bare Ir(111) surface, reaction F* + SiMe3* → SiMe3F (ligand's removal by a reducing agent's fragment; following SiMe3F → SiMe3* + F*; the grafted Si is bonded to one Ir of the surface), 1.02 nm² cell by RPBE//r2SCAN+rVV10 (remark: not checked against measurements; other bonds change too) -> activation energy of the reverse reaction starting from the adsorbed products 0.99 eV
theta-Al₂O₃, Al-vacancy-assisted migration of Al-site Sc, path: the lowest for long-range travel along one line, charge -3 by DFT (PBEsol) (remark: not checked against measurements) -> E_mig 2.26 eV
pristine Co(0001), surface Co atom (bonded to H and 9 Co, and to Si of the adsorbate; 0.1 Å above the adsorbate-free surface's top heavy atom) beside the adsorbed product of the step SiH2Cl* → SiH2* + Cl* (earlier: SiH2Cl2 dissociates at its bond to Cl), coverage 1.19 per nm² by r2SCAN ΔSCF on r2SCAN+rVV10 geometries (remark: its lab check passed, but had no case like this; the product may have lower forms; about the mean of a spin-split line) -> Co 2p3/2 core-level shift with respect to the substrate line -0.02 eV, initial-state contribution to the Co 2p3/2 core-level shift relative to the substrate peak -0.13 eV, screening component of the substrate-referenced cobalt 2p3/2 binding-energy shift 0.11 eV
amorphous In-Zn mixed oxide with a molar In-to-Zn ratio of 5:1, O atom (bonded to 3 In and 1 Zn; 2.27 Å from the defect) at interstitial H (charge -1; as H on metal; nearest metals In at 1.8 Å, Zn at 1.9 Å, In at 2.8 Å, Zn at 2.9 Å and In at 2.9 Å) by HSE06 on r2SCAN geometries (remark: such values missed their lab check; a learned potential made the glass; usually not the lowest form at this charge; the sign means little, as η is near 1) -> C_Q (e²qQ/h) of ¹⁷O -3.03 MHz
amorphous Ga-Zn oxide (Ga:Zn = 5:1), O atom (bonded to 3 Ga; 2.80 Å from the defect) at interstitial H (charge -1; as H on metal; nearest metals Ga at 1.6 Å, Zn at 1.9 Å, Ga at 3.0 Å, Ga at 3.2 Å and Ga at 3.2 Å) by HSE06 on r2SCAN geometries (remark: such values missed their lab check; a learned potential made the glass; usually not the lowest form at this charge) -> C_Q (e²qQ/h) of ¹⁷O 5.80 MHz
Al-substituted ZnTe (F-43m, 3.12% Al occupancy on the Zn site, 5.6×10²⁰ cm⁻³), periodic array of neutral dopants, at the undoped r2SCAN+rVV10 lattice, no spin-orbit coupling by HSE06 on r2SCAN geometries (remark: not checked against measurements) -> dopant-induced shift of the lowest CBM sublevel -0.098 eV, spectral weight of the lowest sublevel of the split CBM 91 %, shift with doping of the next-to-lowest level of the split conduction band minimum (CBM) 0.225 eV, spectral weight of the second-lowest level formed by splitting of the conduction band edge Ec 8 %
Si-Si bond oxidation by H₂O₂ in water (silicon cluster model Si(SiH₃)F₂-SiH₃), 6 further explicit waters, etchant at 1 mol/L, multistep oxidation by ωB97M-V/SMD//B3LYP-D4 (remark: this method missed its lab check) -> Gibbs free energy of the reactant complex relative to the separated reactants at 25 °C 23.8 kJ mol⁻¹, Gibbs free energy change for forming the intermediate adduct from the separated reactants at 25 °C 29.6 kJ mol⁻¹, Gibbs free energy change from the free reactants to the second transition state (Si–O bond forms as the Si–Si and O–O bonds break, with 2 hydrogen transfers) at 25 °C 64.2 kJ mol⁻¹, ΔGPC relative to isolated reactants (T = 25 °C) -530.1 kJ mol⁻¹
reaction Nb(CH₃)₃Cl₂* → Nb(CH₂)(CH₃)₂Cl₂* + H* on Si-terminated NbSi₂(101̄2) precovered with 9.8 H per nm², 1.53 nm² cell by harmonic transition-state theory on optB88-vdW//rev-vdW-DF2 (remark: the same calculation in rev-vdW-DF2 missed its lab check on clean surfaces' barriers; the surface itself rearranges; the layer rearranges into a higher form than its reference, and a lower one may exist; may be too fast, as any rise to the separated fragments isn't counted) -> log10 of the reactive sticking probability at 300 °C, assuming no blocking by the layer -5.0
a shorted capacitor of wurtzite Al0.67Sc0.33N (0001) between Ti-ended TiN(111) electrodes, 8 cation planes thick, ordered alloy with zigzag chains of the rarer cation, rock-salt TiN strained to fit the film, abrupt single-domain model, with Sc in place of all the outermost cations at its top interface, polarized away from the top interface, at the interface that the polarization points away from by r2SCAN+rVV10 (remark: not checked against measurements; the electrode is strained by up to 5.6%; the film reconstructed here) -> 2D density of N(film)···Ti(electrode) close contacts 25.3 per nm², minimum distance between N in the film and Ti in the electrode 1.95 Å, mean separation of film N and electrode Ti atoms in contact across the interface 2.15 Å, 2D density of Sc(film)···Ti(electrode) close contacts 43.4 per nm², minimum distance between Sc in the film and Ti in the electrode 2.78 Å, mean separation of film Sc and electrode Ti atoms in contact across the interface 3.31 Å
HfZrO4 in Pc, La on Hf's site, polar orthorhombic phase, Hf and Zr in alternate (001) planes, charge +2, spin 3/2, about C1 symmetry, nucleus: Zr with 7 O at 2.03 to 2.28 Å, 8.26 Å from the atom with the most spin by r2SCAN on HSE06 geometries (remark: a lower, rearranged state exists; the defect's images may have set the spin's place) -> quadrupole interaction constant eQV_zz/h for zirconium-91 22.6 MHz, site spin magnetisation (Voronoi-cell integration) 0.007 electrons
rock-salt AlN co-doped with 12.5 at.% In and 12.5 at.% Gd (cation basis), stress-free, one quasi-random Al36In6Gd6N48 cell by DFT (PBEsol) (remark: not checked against measurements) -> unit-cell parameter a 4.292 Å
HfO₂ + 12.5 at.% Gd (cation basis), orthorhombic Pbca, antipolar, with 3.12% of O sites empty to balance the dopant charge, clamped to the polar phase's (111) plane at -2% biaxial strain, in its own lowest orientation, one quasi-random Hf28Gd4O62 cell by DFT (PBEsol) (remark: not checked against measurements) -> relative energy with respect to the ferroelectric Pca2_1 film 4.2 meV per formula unit